Computed values

With r²SCAN, we obtain for La3Si2O (C2/c, No. 15) a states at the Fermi level per eV per atom of its element (La 5d) of 0.78, a states at the Fermi level per eV per atom of its element (La 4f) of 0.082, a states at the Fermi level per eV per atom of its element (Si 3p) of 0.18 and a states at the Fermi level per eV per atom of its element (O 2p) of 0.041.

Calculations on Fe2Li4O5 (Cmmm, No. 65) with HSE yield a sizes of the largest moments within atomic spheres (Fe) of 3.96 μB.

Calculations on Eu2Sc2Sn2O (I4/mmm) with r²SCAN yield an interband ε2 (3 eV) of 8.7 and an interband ε2 (5 eV) of 6.0.

Calculations on ScPd2F8 (C2/m, No. 12) with r²SCAN yield a mean Bader basin volume (Pd) of 13.8 Å³, a mean Bader basin volume (Sc) of 8.2 Å³ and a mean Bader basin volume (F) of 14.0 Å³.

Calculations on AuPd3Ca2 (R-3m, No. 166) with r²SCAN yield a mean Bader basin volume (Ca) of 13.8 Å³, a mean Bader basin volume (Pd) of 21.6 Å³ and a mean Bader basin volume (Au) of 23.8 Å³.

Calculations on VThO4Br (C2/m, No. 12) with r²SCAN yield a field gradient Vzz (Th) of 10.5 ×10²¹ V/m², a field gradient's asymmetry (Th) of 0.80, a quadrupole coupling size (Th) of 792 MHz, a highest NQR line (Th) of 217 MHz, a field gradient Vzz (V) of 5.34 ×10²¹ V/m² and a field gradient's asymmetry (V) of 0.14.

Calculations on Pd2MgSr2 (C2/m, No. 12) with r²SCAN yield an electrons per atom (filled shells, Pd 4d) of 9.7 and a band centre from the Fermi level (filled shells, Pd 4d) of -2.77 eV.

With r²SCAN, we obtain for Ti2Y2KO5S2 (P4/mmm, No. 123) a states at the Fermi level per eV per atom of its element (Y 4d) of 0.023, a states at the Fermi level per eV per atom of its element (Ti 3d) of 1.12, a states at the Fermi level per eV per atom of its element (O 2p) of 0.024 and a states at the Fermi level per eV per atom of its element (S 3p) of 0.001.

Calculations on MoKRb2O4 (C2, No. 5) with r²SCAN+U yield a net moment of 0.0 μB per atom.

With r²SCAN, we obtain for ZnRu2La6 (C2/m, No. 12) a resistivity times mean free path along worst axis of 40.6 ×10⁻¹⁶ Ω m².

With r²SCAN+rVV10, we obtain for Ag2BaGeSe2S2 (Fmm2, No. 42) a distance to the next valence band of 1.29 eV.

With r²SCAN, we obtain for ZrInCuS3 (P21/m, No. 11) a hole mass (along b) of 0.90 m_e, a hole mass (at 9° from [101]) of 1.3 m_e and a hole mass (at 6° from [10−1]) of 3.2 m_e.

Calculations on Pt6PdSb2 (Immm, No. 71) with r²SCAN yield an interband ε2 (3 eV) of 13 and an interband ε2 (5 eV) of 7.9.

Calculations on PtBa2Se (R-3m, No. 166) with r²SCAN+rVV10 shifted to the HSE06 gap yield a refractive index at long wavelengths of 2.72, an electronic permittivity of 7.41, a refractive index at 589 nm of 3.32, a birefringence at long wavelengths of 0.050, a birefringence at 589 nm of 0.208 and an onset of direct absorption at 1 per μm of 2.14 eV.

Calculations on Mn2Hf (R-3m, No. 166) with r²SCAN yield a permittivity at 633 nm (ε1) of 2.4 and a permittivity at 633 nm (ε2) of 24.

With r²SCAN, we obtain for Ti3Te (P21/m, No. 11) a log moment slope with log volume of 6.18 and a hydrostatic bulk modulus of 97.5 GPa.